Simulation summary

Ba2AlTaO6 (Fm-3m) / DFT-r2SCAN / conduction-band effective mass 0.92 m_e
CdBaOPo (P6<sub>3</sub>mc) / DFT-r2SCAN / conduction-band effective mass 0.13 m_e
Lu<sub>2</sub>BaS<sub>4</sub> (Fd-3m) / r2SCAN+D3(BJ)-ATM / conduction-band effective mass 0.52 m_e
Cs2ScGaTe4 (C2) / DFT-PBEsol / conduction-band effective mass 0.57 m_e
AgAuF<sub>6</sub> (R-3) / DFT-r2SCAN (remark: doubtful: two programs disagree under PBEsol) / conduction-band effective mass 1.23 m_e
Ti<sub>2</sub>La<sub>2</sub>GeO<sub>9</sub> (C2/m) / HISS (remark: doubtful) / conduction-band effective mass 2.04 m_e
AuCs<sub>3</sub>Br<sub>2</sub> (I4/mmm) / r2SCAN+rVV10 / conduction-band effective mass 0.49 m_e
InMg<sub>2</sub>KSe<sub>2</sub>S<sub>2</sub> (Fmm2) / DFT-r2SCAN / conduction-band effective mass 0.26 m_e
Ga2AlAsSe3 (Cm) / DFT (LDA) / conduction-band effective mass 0.10 m_e
ZrLiNaF<sub>6</sub> (P312) / DFT-HSE06 (remark: doubtful) / conduction-band effective mass 4.73 m_e
Ga<sub>5</sub>N<sub>3</sub>O<sub>3</sub> (Pmm2) / MS0 / conduction-band effective mass 0.23 m_e
InCd<sub>2</sub>LiSe<sub>2</sub>S<sub>2</sub> (Fmm2) / DFT-r2SCAN / conduction-band effective mass 0.19 m_e
AuScOSe (Cmme) / DFT-r2SCAN / conduction-band effective mass 0.62 m_e
Ga<sub>4</sub>TeSe<sub>3</sub> (Pm) / MS-B86bl / conduction-band effective mass 0.11 m_e
Cd<sub>4</sub>MgS<sub>2</sub>Se<sub>3</sub> (Imm2) / DFT-PBEsol / conduction-band effective mass 0.11 m_e
TlRb<sub>2</sub>NaBr<sub>6</sub> (R-3) / DFT-PBEsol / conduction-band effective mass 0.47 m_e
Au<sub>2</sub>SrGeS<sub>2</sub>Se<sub>2</sub> (C2) / DFT-r2SCAN / conduction-band effective mass 0.34 m_e
AlFeLa<sub>2</sub>O<sub>6</sub> (I4/m) / DFT-PBEsol (remark: not the ground state; doubtful) / conduction-band effective mass 1.92 m_e
In<sub>2</sub>BiLaO<sub>6</sub> (Imm2) / TASK / conduction-band effective mass 0.88 m_e
YZnNS (R-3m) / HLE17 / conduction-band effective mass 0.31 m_e
Bi<sub>2</sub>Au<sub>3</sub>K<sub>2</sub>Cs (R-3m) / DFT-r2SCAN / conduction-band effective mass 0.23 m_e
HfAu<sub>2</sub>Rb<sub>2</sub>S<sub>4</sub> (C222) / HLE17 / conduction-band effective mass 0.41 m_e
Ag<sub>2</sub>La<sub>2</sub>Ba<sub>2</sub>SeS<sub>5</sub> (Cm) / r2SCAN+D4 / conduction-band effective mass 0.50 m_e
AlYSi<sub>2</sub>O<sub>7</sub> (C2) / r2SCAN+rVV10 / conduction-band effective mass 0.52 m_e